Simulation summary

| Crystal | Space group | System | Functional | Result |
|---|---|---|---|---|
| Zn8Te3Se5 | Cm | - | r2SCAN+D3(BJ) | cell volume per atom 24.8 Å³ per atom |
| Sc4S | R-3m, #166 | (10-11) surface, 11.7 Å film | r2SCAN | avg. NN distance rNN 2.757 Å; slab thickness between the outermost nuclei 10.45 Å; shortest interatomic distance d_min 2.527 Å |